calcite-type SrCO3 in R-3c by DFT-r2SCAN -> minimum C–O interatomic distance 1.29 Å, minimum Sr–O interatomic distance 2.52 Å
MgRuCuGa in Pmmm by DFT-r2SCAN -> Ru 4d electron count per atom (filled states) 7.8, ruthenium 4d band centre (filled states only, Fermi level at zero) -2.29 eV, Cu 3d electron count per atom (filled states) 9.8, copper 3d band centre (filled states only, Fermi level at zero) -3.65 eV, Ga 4s electron count per atom (filled states) 1.2, gallium 4s band centre (filled states only, Fermi level at zero) -7.51 eV